1. Co2Ge2Pd (P4/mbm, #127), (100) surface, film thickness 10.2 Å: LDA net magnetic moment μ 0.15 Bohr magnetons per atom
2. CaGa4Pd2Ru (R-3m, #166), neutral Ca vacancy (V_Ca), supercell size: 32 atoms: r²SCAN average outward movement of the atoms coordinating the defect site -0.100 Å, greatest distance moved by any host atom 0.110 Å
3. AuIn2Ni3 (P-6m2, #187), neutral In vacancy (V_In) (9-fold site), supercell size: 36 atoms: HSE density of states N(E) averaged over approximately EF ± 0.4 eV 0.449 states/eV per atom
4. C4MoW3 (P-6m2, #187): GGA-PBEsol density of states N(E) averaged over approximately EF ± 0.4 eV 0.178 states/eV per atom
5. Mg4AgCu (I422), (100) surface, 16.2 Å film: v2-sregTM calculated bandgap 0.00 eV
6. FeS4Sc2 (I4_1/amd, #141): GGA-PBEsol density of states N(E) averaged over approximately EF ± 0.4 eV 0.516 states/eV per atom, spin polarization near the Fermi level -94.95 %, maximum local spin moment 3.167 μB
7. Ge2HfTaV2 (P4mm, #99), Zr dopant on a Hf site (Zr_Hf), 1 of 4 replaced: optPBE-vdW density of states N(E) averaged over approximately EF ± 0.4 eV 0.506 states/eV per atom
8. Al3As3GaSb (Amm2, #38): MACE-MPA-0 (machine-learned potential) Voigt–Reuss–Hill shear modulus 29.47 GPa, Young's modulus (Voigt–Reuss–Hill average) 76.95 GPa, Poisson's ratio (Hill) 0.305, estimated Vickers hardness (empirical correlation) 4.450 GPa
9. Pt2Ta, (001)-oriented film, approximately 10 Å thick, with Ni on the outermost Pt sites: WC density of states N(E) averaged over approximately EF ± 0.2 eV 0.702 states/eV per atom
10. InLa2Pd4Si3 (P-4m2, #115), Pt dopant on a Pd site (Pt_Pd) (site 3 of 3), 1 of 16 replaced: r²SCAN lattice parameter along the a axis 4.324 Å, unit-cell edge length c 10.36 Å, ⟨d⟩ from the doped site to its 5 NNs 2.584 Å, relative change in mean atomic volume -0.028 %
11. InLa2Pd3Sn4 (P-4m2, #115), neutral In on the Sn site (In_Sn) (site 1 of 3), 30 atoms per supercell, pure elements as reference: r²SCAN defect formation enthalpy ΔHf -0.04 eV
12. B2FeRh5Ti2 (P4/mbm, #127): r²SCAN lattice parameter along the a axis 9.098 Å, unit-cell edge length c 3.030 Å; vs measured: a = 9.083, c = 3.013 Å (298 K)
13. CoPbO6At (P312), (11-20) surface, 7.8 Å film: HSE maximum local spin moment 0.999 μB
14. CdI3Li (C2/m, #12), nanosheet, 2-layer-thick film: HSE06+D3 calculated bandgap 3.79 eV
15. Ga2AlAs3 (P31m), Cd substituting for Ga (site 1 of 2), 1 in 12: HSE calculated largest eigenvalue gap in the neighborhood of the Fermi level 1.351 eV, calculated energy gap between occupied and unoccupied states 0.000 eV
16. Mg8S6SeTe (I-42m, #121): r²SCAN E_f -1.53 eV atom⁻¹